Calculated properties

We ran r2SCAN on r2SCAN+rVV10 geometries on a freestanding (111)-oriented Hf0.5Zr0.5O2 thin film 5 cation layers thick, cut from the ferroelectric orthorhombic Pca2_1 phase (polar axis c, Hf and Zr in alternate planes, with 1 × (O replaced by N on the positive face and H⁺ added on the negative face) per 45 Å² cell) (remark: not checked against measurements) and found that its formation energy per surface charge pair from the bare film and NH3, with H2O as byproduct (negative values are favorable) is 0.638 eV.